Calculated properties

formula & case & functional & remark & electronic reaction energy [eV] & reaction free energy with each gas at 1 bar (200 °C) [eV] & reaction free energy with each gas at 1 bar (300 °C) [eV] & reaction free energy with each gas at 1 bar (400 °C) [eV] \\
\hline
reaction 6 Al(CH3CH(CH2)CH3)3(g) + 1/2 [ScI3]2(g) → Al3Sc(s) + 3 Al(CH3CH(CH2)CH3)2I(g) + 12 CH3C(CH2)CH3(g) + 6 H2(g) & - & r2SCAN+rVV10//rev-vdW-DF2 & this method missed its lab check, putting depositions too far uphill & 9.25 & -2.73 & -4.86 & -7.00 \\
reaction Co(CH2CHCH2)(CO)3(g) + 6 SiH2Cl2(g) → CoSi2(s) + 4 SiHCl3(g) + CH3CHCH2(g) + 3 CO(g) + 7/2 H2(g) & - & optB88-vdW//rev-vdW-DF2 & this method missed its lab check, putting depositions too far uphill & 0.38 & -2.33 & -2.84 & -3.36 \\
2 PtCl2(CO)2 (g) + 8 SiHCl3 (g) → Pt2Si (s) + 7 SiCl4 (g) + 4 CO (g) + 4 H2 (g) & - & RPBE//rev-vdW-DF2 & this method missed its lab check, putting depositions too far uphill & -1.77 & -4.41 & -4.89 & -5.36 \\
reaction Ni(iPr-dad)2(g) + 4 SiH3Cl(g) → NiSi2(s) + iPr-dad(g) + CH3CHCH2(g) + CH2CCH2(g) + 2 SiCl2(g) + 2 HCN(g) + 8 H2(g) & iPr-dad: 1,4-diisopropyl-1,4-diazabutadiene & r2SCAN+rVV10//rev-vdW-DF2 & this method missed its lab check, putting depositions too far uphill & 8.96 & 0.97 & -0.46 & -1.91 \\
reaction 15 AlH3(N(CH3)3)(g) + 2 IrF6(g) → Ir2Al9(s) + 6 AlHF2(g) + 15 N(CH3)3(g) + 39/2 H2(g) & - & optB88-vdW//rev-vdW-DF2 & this method missed its lab check, putting depositions too far uphill & -28.86 & -44.24 & -47.20 & -50.18 \\
reaction Ru(acac)3(g) + 3 chd(g) → Ru(s) + 9/2 cyclo[CH2CH2CH2CH2CHCH](g) + 6 CO(g) & acac: acetylacetonate, chd: 1,3-cyclohexadiene & optB88-vdW//rev-vdW-DF2 & this method missed its lab check, putting depositions too far uphill & 3.32 & -1.59 & -2.53 & -3.46 \\
the reaction Ta((CH3)3CN)(N(CH3)2)3(g) → Ta(s) + CH3C(CH2)CH3(g) + 3 CH3NCH2(g) + 2 H2(g) + 1/2 N2(g) & - & rev-vdW-DF2 & this method missed its lab check, putting depositions too far uphill & 5.70 & 1.04 & 0.22 & -0.60 \\
the reaction RhH(PF3)4(g) + 1/4 CH3CH2OH(g) → Rh(s) + 4 PF3(g) + 1/2 CH4(g) + 1/4 H2O(g) & - & optB88-vdW//rev-vdW-DF2 & this method missed its lab check, putting depositions too far uphill & 1.43 & -1.35 & -1.89 & -2.41 \\
reaction 3 Rh(Me-amd)(CO)2(g) + 4 SiH3N(CH3)2(g) → Rh3Si4(s) + 3 CH3NCCH2(g) + 4 CH3NCH2(g) + 3 HCN(g) + 6 CO(g) + 25/2 H2(g) & Me-amd: N,N'-dimethylacetamidinate & RPBE//rev-vdW-DF2 & this method missed its lab check, putting depositions too far uphill & 12.51 & -3.80 & -6.64 & -9.49 \\
the reaction Ir(acac)(CO)2(g) + 5/2 H2(g) → Ir(s) + 4 CO(g) + 3 CH4(g) & acac: acetylacetonate & r2SCAN+rVV10//rev-vdW-DF2 & this method missed its lab check, putting depositions too far uphill & 1.28 & -1.38 & -1.93 & -2.47 \\
reaction 1/2 [RhCl(CO)2]2(g) + 2 SiH2I2(g) → RhSi(s) + SiI4(g) + 2 CO(g) + 3/2 H2(g) + HCl(g) & - & RPBE//rev-vdW-DF2 & this method missed its lab check, putting depositions too far uphill & 0.21 & -1.60 & -1.95 & -2.29 \\
reaction Ti(N(CH3)2)4(g) + 3 SiH3Cl(g) → TiSi2(s) + SiHCl3(g) + 4 CH3NCH2(g) + 6 H2(g) & - & RPBE//rev-vdW-DF2 & this method missed its lab check, putting depositions too far uphill & 3.89 & -1.09 & -1.96 & -2.84 \\
the reaction 2/3 Al(CH3)3(g) + MoO2Cl2(g) → Mo(s) + 2/3 AlCl3(g) + 2 CO(g) + 3 H2(g) & - & r2SCAN+rVV10//rev-vdW-DF2 & this method missed its lab check, putting depositions too far uphill & 2.93 & 0.07 & -0.40 & -0.88 \\
the reaction 2 RuAl(s) + AlH(CH3)2(g) → Ru2Al3(s) + 1/4 C(s) + 7/4 CH4(g) & - & optB88-vdW//rev-vdW-DF2 & this method missed its lab check, putting depositions too far uphill & -2.22 & -2.17 & -2.18 & -2.19 \\
reaction Ta(CH3)3Cl2(g) + 4 [Al(CH3)2Cl]2(g) → Al3Ta(s) + 5 Al(CH3)Cl2(g) + 14 CH3(g) & - & r2SCAN+rVV10//rev-vdW-DF2 & this method missed its lab check, putting depositions too far uphill & 26.80 & 15.53 & 13.50 & 11.49 \\
the reaction MoI4(g) + 3 SiH3N(CH3)2(g) → MoSi2(s) + SiI4(g) + 3 HN(CH3)2(g) + 3 H2(g) & - & optB88-vdW//rev-vdW-DF2 & this method missed its lab check, putting depositions too far uphill & -1.94 & -3.17 & -3.45 & -3.72 \\
reaction Pt(CH3)3Cp(g) + 2 H2(g) → Pt(s) + CpH(g) + 3 CH4(g) & - & rev-vdW-DF2 & this method missed its lab check, putting depositions too far uphill & -3.34 & -3.72 & -3.85 & -3.96 \\
the reaction Ti(C6H6)2(g) + 3 Al(CH3)3(g) + 9/2 H2(g) → Al3Ti(s) + 2 C6H6(g) + 9 CH4(g) & - & rev-vdW-DF2 & this method missed its lab check, putting depositions too far uphill & -7.52 & -7.35 & -7.47 & -7.57 \\
reaction Cu(dmap)2(g) + 4 AlH3(N(CH3)3)(g) → CuAl2(s) + 2 AlH2(dmap)(g) + 4 N(CH3)3(g) + 4 H2(g) & dmap: 1-dimethylamino-2-propoxide & r2SCAN+rVV10//rev-vdW-DF2 & this method missed its lab check, putting depositions too far uphill & -3.28 & -6.54 & -7.16 & -7.80 \\
reaction 9/2 [Cu(Me-amd)]2(g) + 9 [Al(CH3)2Cl]2(g) → Cu9Al4(s) + 9 Al(Me-amd)Cl2(g) + 5 Al(CH3)3(g) + 21 CH3(g) & Me-amd: N,N'-dimethylacetamidinate & optB88-vdW//rev-vdW-DF2 & this method missed its lab check, putting depositions too far uphill & 29.65 & 10.80 & 7.34 & 3.95 \\
reaction 2 Co(Me-amd)2(g) + SiH2Cl2(g) → Co2Si(s) + 2 HMe-amd(g) + 2 CH3NCNCH3(g) + C2H4(g) + 2 HCl(g) & HMe-amd: N,N'-dimethylacetamidine, Me-amd: N,N'-dimethylacetamidinate & optB88-vdW//rev-vdW-DF2 & this method missed its lab check, putting depositions too far uphill & 1.33 & -1.45 & -1.99 & -2.53 \\
the reaction Ti(N(CH3)2)3Cp(g) + 2 Al(CH3)2Cl(g) + 15/2 H2(g) → TiAl(s) + Al(CH3)Cl2(g) + 3 HCN(g) + 11 CH4(g) & - & RPBE//rev-vdW-DF2 & this method missed its lab check, putting depositions too far uphill & -4.95 & -7.64 & -8.32 & -8.97 \\
reaction Ir(C2H4)2Cp(g) + 2 Al(C2H5)3(g) → IrAl(s) + Al(C2H5)2Cp(g) + 5 C2H4(g) + C2H6(g) + H2(g) & - & rev-vdW-DF2 & this method missed its lab check, putting depositions too far uphill & -0.34 & -3.94 & -4.60 & -5.25 \\
reaction Ta((CH3)3CN)(N(CH3)2)3(g) + 2 SiHCl3(g) → TaSi2(s) + CH3C(CH2)CH3(g) + 2 CH3NCH2(g) + 2 HCN(g) + 3/2 H2(g) + 6 HCl(g) & - & RPBE//rev-vdW-DF2 & this method missed its lab check, putting depositions too far uphill & 9.72 & 2.13 & 0.78 & -0.58 \\